First-principles data

compound, case, functional, remark, result
reaction Me-amd* → CH3NC(CH3)NCH2* + H* on Ru(10-15), "Me-amd: N,N'-dimethylacetamidinate", RPBE//rev-vdW-DF2, -, activation barrier from the adsorbed reactant 0.85 eV
elementary step *PH → *H + *P on the Si-terminated (111) surface of CoSi₂, -, rev-vdW-DF2, this method missed its lab check, activation barrier from the adsorbed reactant 0.62 eV
the reaction SiHN(C(CH3)(NCH3))(CH3)* → SiN(C(CH3)(NCH3))(CH3)* + H* on Cu(111), -, rev-vdW-DF2, this method missed its lab check, activation barrier from the adsorbed reactant 0.42 eV
the reaction HCOOH* → CHOH* + O* on Rh(111), -, RPBE//rev-vdW-DF2, -, activation barrier from the adsorbed reactant 1.30 eV; energy of the transition state relative to the gas-phase reactant 1.21 eV
Rh(C₂H₅)(CO)₂* fragmentation step giving Rh(CO)₂* + C₂H₅* on a RhAl(110) slab with an Al/Rh mixed termination, -, rev-vdW-DF2, this method missed its lab check, activation barrier from the adsorbed reactant 0.66 eV
dissociation of adsorbed N(CH₃)₂ into CH₃NCH₂* and H* on Al-terminated Al₃Ta(110), -, rev-vdW-DF2, this method missed its lab check, activation barrier from the adsorbed reactant 1.40 eV
cyclo[CH(CH₂CH₃)CH₂CH₂CH₂CH₂]* → cyclo[C(CH₂CH₃)CH₂CH₂CH₂CH₂]* + H* on Ir(211), -, RPBE//rev-vdW-DF2, "the reactant is unbound in this method, so this means little", activation barrier from the adsorbed reactant 0.75 eV
reaction Al(N(CH3)2)(CH3)2* → Al(N(CH3)2)(CH3)* + CH3* on Mo(321), -, r²SCAN+rVV10//rev-vdW-DF2, the same calculation in rev-vdW-DF2 missed its lab check, activation barrier from the adsorbed reactant 0.08 eV; energy of the transition state relative to the gas-phase reactant -3.35 eV
the reaction Al(Me-amd)(CH3)* → Al(Me-amd)* + CH3* on Ni(111), "Me-amd: N,N'-dimethylacetamidinate", optB88-vdW//rev-vdW-DF2, the same calculation in rev-vdW-DF2 missed its lab check, activation barrier from the adsorbed reactant 0.42 eV
*CH₃CH₂CH → *CH₃CH₂C + *H over Pt(111), -, rev-vdW-DF2, this method missed its lab check; the saddle has no imaginary mode on a rigid slab; the saddle is mainly another motion than the bond's breaking, activation barrier from the adsorbed reactant 0.20 eV
CH₃O* dissociation to CH₃* + O* on Si-terminated IrSi(011) (cell axes ordered b < a < c), -, rev-vdW-DF2, this method missed its lab check, activation barrier from the adsorbed reactant 2.22 eV
the reaction Al(CH3CH(CH2)CH3)2(iPr-amd)* → Al(CH3CH(CH2)CH3)(iPr-amd)* + CH3CH(CH2)CH3* on Al/Ni-terminated NiAl(110), "iPr-amd: N,N'-diisopropylacetamidinate", r²SCAN+rVV10//rev-vdW-DF2, the same calculation in rev-vdW-DF2 missed its lab check, activation barrier from the adsorbed reactant 0.98 eV; energy of the transition state relative to the gas-phase reactant -0.20 eV
splitting of adsorbed Ta(NH₃)F₂ into adsorbed Ta(NH₂)F₂ and one hydrogen adatom on the nitrogen-terminated (10-11) plane of epsilon-phase TaN, -, rev-vdW-DF2, this method missed its lab check, activation barrier from the adsorbed reactant 0.69 eV
"Al(CH₃CH(CH₃)O)I dissociation to Al(CH₃CH(CH₃)O) + I on γ-TiAl(110) (Al-terminated, all species adsorbed)", -, optB88-vdW//rev-vdW-DF2, the same calculation in rev-vdW-DF2 missed its lab check; the top lies below the separated reactants or products, activation barrier from the adsorbed reactant 0.68 eV
CCCC* dissociation into CCC* and C* on the Al/Sc-terminated Al₃Sc(111) surface, -, RPBE//rev-vdW-DF2, -, activation barrier from the adsorbed reactant 1.55 eV
the reaction NiCp2* → Ni(Cp)* + (Cp)* on Ni/Si-terminated NiSi(111), -, rev-vdW-DF2, this method missed its lab check; the saddle has no imaginary mode on a rigid slab; the saddle is mainly another motion than the bond's breaking, activation barrier from the adsorbed reactant 1.35 eV; energy of the transition state relative to the gas-phase reactant -0.56 eV
the reaction Ti(N(CH3)2)2* → Ti(CH3NCH2)(N(CH3)2)* + H* on Si-terminated C54-TiSi2(111), -, r²SCAN+rVV10//rev-vdW-DF2, "the same calculation in rev-vdW-DF2 missed its lab check; the barrier may be too low, as DFT didn't follow the whole path", activation barrier from the adsorbed reactant 0.96 eV
reaction Al(CH3CH(CH2)CH3)2(Cp)* → Al(CH3CH(CH2)CH3)2* + (Cp)* on Al-terminated Al3Ti(110), -, r²SCAN+rVV10//rev-vdW-DF2, the same calculation in rev-vdW-DF2 missed its lab check, activation barrier from the adsorbed reactant 0.31 eV; energy of the transition state relative to the gas-phase reactant -0.54 eV
reaction tmeda* → CH3N(CH2)CH2CH2N(CH3)CH3* + H* on Al/Co-terminated CoAl(110), tmeda: tetramethylethylenediamine, rev-vdW-DF2, this method missed its lab check, activation barrier from the adsorbed reactant 0.62 eV; energy of the transition state relative to the gas-phase reactant -0.74 eV
reaction SiN(C(CH3)(NCH3))(CH3)* → Me-amd* + Si* on Si-terminated MnP-type RhSi(011) (axes b < a < c), "Me-amd: N,N'-dimethylacetamidinate", RPBE//rev-vdW-DF2, -, activation barrier from the adsorbed reactant 1.05 eV
dissociation of adsorbed SiClF₃ into adsorbed SiF₃ and Cl on Mo/Si-terminated tetragonal MoSi₂(110), -, r²SCAN+rVV10//rev-vdW-DF2, the same calculation in rev-vdW-DF2 missed its lab check, activation barrier from the adsorbed reactant 0.45 eV; energy of the transition state relative to the gas-phase reactant -0.09 eV
dissociation of adsorbed SiFI₂ into SiFI* and I* on Si-terminated Mo₃Si(110), -, optB88-vdW//rev-vdW-DF2, the same calculation in rev-vdW-DF2 missed its lab check, activation barrier from the adsorbed reactant 0.23 eV
surface decomposition of CHCHCHCHCHCH₂CHC* to CHCHCHCHCHCHCHC* + H* on the Al termination of θ-CuAl₂(001), -, optB88-vdW//rev-vdW-DF2, the same calculation in rev-vdW-DF2 missed its lab check, activation barrier from the adsorbed reactant 1.07 eV
HfHCl(ads) → HfCl(ads) + H(ads) on HfN(100) with mixed Hf/N termination, -, optB88-vdW//rev-vdW-DF2, the same calculation in rev-vdW-DF2 missed its lab check, activation barrier from the adsorbed reactant 1.38 eV